Simulation summary

Compound, Symmetry, Theory, Result
Nb2NdCsO7, "P4/mmm, no. 123", r²SCAN, field gradient Vzz (Cs) 1.82 ×10²¹ V/m²; field gradient's asymmetry (Cs) 0.00; quadrupole coupling size (Cs) 0.151 MHz; highest NQR line (Cs) 0.032 MHz; field gradient Vzz (Nb) -6.98 ×10²¹ V/m²; field gradient's asymmetry (Nb) 0.00
Bi2Li2KRb3, "P3m1, no. 156", r2SCAN+rVV10, field gradient Vzz (K) 0.083 ×10²¹ V/m²; field gradient's asymmetry (K) 0.00; quadrupole coupling size (K) 0.121 MHz; highest NQR line (K) 0.060 MHz
Ta2Bi2BaO9, "Cmc2_1, no. 36", r²SCAN, field gradient Vzz (Ba) 1.33 ×10²¹ V/m²; field gradient's asymmetry (Ba) 0.74; quadrupole coupling size (Ba) 7.61 MHz; highest NQR line (Ba) 4.14 MHz; field gradient Vzz (Bi) -53.9 ×10²¹ V/m²; field gradient's asymmetry (Bi) 0.34
PuCe3Ca2N6, "C2/m, no. 12", r²SCAN, field gradient Vzz (Ca) -0.26 ×10²¹ V/m²; field gradient's asymmetry (Ca) 0.04; quadrupole coupling size (Ca) 0.252 MHz; highest NQR line (Ca) 0.054 MHz
Mn6NbTi5, "Immm, no. 71", r²SCAN, field gradient Vzz (Nb) 0.55 ×10²¹ V/m²; field gradient's asymmetry (Nb) 0.19; quadrupole coupling size (Nb) 4.26 MHz; highest NQR line (Nb) 0.707 MHz
Rb2GeOSeS, "C2/m, no. 12", r2SCAN+rVV10, field gradient Vzz (Ge) 9.31 ×10²¹ V/m²; field gradient's asymmetry (Ge) 0.41; quadrupole coupling size (Ge) 44.1 MHz; highest NQR line (Ge) 7.25 MHz; field gradient Vzz (O) -9.39 ×10²¹ V/m²; field gradient's asymmetry (O) 0.88
Rb6NiSi2O8, P-1, r2SCAN+U, field gradient Vzz (Ni) -22.9 ×10²¹ V/m²; field gradient's asymmetry (Ni) 0.05; quadrupole coupling size (Ni) 89.7 MHz; highest NQR line (Ni) 44.9 MHz; field gradient Vzz (Si) 2.99 ×10²¹ V/m²; field gradient's asymmetry (Si) 0.27
Fe4VTa, "F-43m, no. 216", r²SCAN, field gradient Vzz (Ta) 0.00 ×10²¹ V/m²; field gradient Vzz (V) 0.00 ×10²¹ V/m²; field gradient Vzz (Fe) -4.90 ×10²¹ V/m²; field gradient's asymmetry (Fe) 0.00
RhTi5Sb2, "I4/mcm, no. 140", r²SCAN, field gradient Vzz (Rh) -5.76 ×10²¹ V/m²; field gradient's asymmetry (Rh) 0.00; field gradient Vzz (Sb) 13.8 ×10²¹ V/m²; field gradient's asymmetry (Sb) 0.77; quadrupole coupling size (Sb) 181 MHz; highest NQR line (Sb) 49.9 MHz
Ba2(C2O4)2·7H2O, "C2/c, no. 15", r2SCAN+rVV10, field gradient Vzz (Ba) -4.43 ×10²¹ V/m²; field gradient's asymmetry (Ba) 0.80; quadrupole coupling size (Ba) 25.3 MHz; highest NQR line (Ba) 13.9 MHz
Na3As, "P6_3/mmc, no. 194", r²SCAN, field gradient Vzz (As) 2.04 ×10²¹ V/m²; field gradient's asymmetry (As) 0.00; quadrupole coupling size (As) 15.3 MHz; highest NQR line (As) 7.66 MHz
ZnCs2I4, "Pnma, no. 62", r2SCAN+rVV10, field gradient Vzz (Zn) 0.52 ×10²¹ V/m²; field gradient's asymmetry (Zn) 0.41; quadrupole coupling size (Zn) 1.54 MHz; highest NQR line (Zn) 0.449 MHz
SnPtTe4, "P2/m, no. 10", r2SCAN+rVV10, field gradient Vzz (Sn) -5.98 ×10²¹ V/m²; field gradient's asymmetry (Sn) 0.64
Li3InP2O8, "C2/m, no. 12", r²SCAN, field gradient Vzz (In) 5.03 ×10²¹ V/m²; field gradient's asymmetry (In) 0.73; quadrupole coupling size (In) 93.8 MHz; highest NQR line (In) 14.9 MHz; field gradient Vzz (P) -2.63 ×10²¹ V/m²; field gradient's asymmetry (P) 0.08
InY2LaC, "P4/mmm, no. 123", r²SCAN, field gradient Vzz (La) -28.4 ×10²¹ V/m²; field gradient's asymmetry (La) 0.00; quadrupole coupling size (La) 141 MHz; highest NQR line (La) 30.3 MHz; field gradient Vzz (Y) -22.3 ×10²¹ V/m²; field gradient's asymmetry (Y) 0.05
CuAgS, "Pnma, no. 62", r²SCAN, field gradient Vzz (Ag) -12.4 ×10²¹ V/m²; field gradient's asymmetry (Ag) 0.13; field gradient Vzz (Cu) 11.1 ×10²¹ V/m²; field gradient's asymmetry (Cu) 0.06; quadrupole coupling size (Cu) 59.1 MHz; highest NQR line (Cu) 29.5 MHz